First-principles data

We ran r2SCAN on Pd1 Rh2 Y3 (P4/mmm) and found that its ε′(633 nm) is -5.4 and its Im(ε) at 633 nm is 9.5.
We ran r2SCAN on LaCo2Sb2 (P4/nmm) and found that its ε′(633 nm) is 4.2 and its Im(ε) at 633 nm is 13.
When Ca6 Pd1 Zn5 (Cmmm) is calculated with r2SCAN, the ε′(633 nm) is -5.0 and the Im(ε) at 633 nm is 4.8.
We ran r2SCAN on Al2 Au5 Ca1 (Immm) and found that its ε′(633 nm) is -16 and its Im(ε) at 633 nm is 16.
When Pd1 Pt1 Sb1 (P4/nmm) is calculated with r2SCAN, the ε′(633 nm) is -4.1 and the Im(ε) at 633 nm is 18.
We ran r2SCAN on Ag1 Au5 Mg4 (P4/mmm) and found that its ε′(633 nm) is -25 and its Im(ε) at 633 nm is 11.
When BaCeCuS4 (P21/m) is calculated with r2SCAN, the ε′(633 nm) is 1.7 and the Im(ε) at 633 nm is 4.9.
When Hf3 Pt2 Si3 (Cmcm) is calculated with r2SCAN, the ε′(633 nm) is 6.6 and the Im(ε) at 633 nm is 19.
We ran r2SCAN on Ge1 Ru2 Ti1 (P4/mmm) and found that its ε′(633 nm) is 22 and its Im(ε) at 633 nm is 23.
When Nb3CrGa2C2 (P3m1) is calculated with r2SCAN, the ε′(633 nm) is 5.5 and the Im(ε) at 633 nm is 21.
We ran r2SCAN on Ga1 Pd9 Sb2 (P4/mmm) and found that its ε′(633 nm) is -4.6 and its Im(ε) at 633 nm is 35.
When Au2 Ba3 Sb4 Zn2 (P-3m1) is calculated with r²SCAN+rVV10, the ε′(633 nm) is 14 and the Im(ε) at 633 nm is 22.